Simulation summary

r2SCAN+rVV10 gives a surface Ir atom (bonded to 9 Ir, and to Zr of the adsorbate; level with the adsorbate-free surface's top heavy atom; one of 2 alike) beside intact adsorbed Zr(NMe2)4 on bare Ir(111) (coverage 0.98 per nm²) a shortest Ir–Ir bond length of 2.67 angstrom, an upper end of the Ir–Ir bond-length range of 2.78 angstrom and a distance from surface Ir to the bonded Zr atom of the adsorbate of 2.87 angstrom.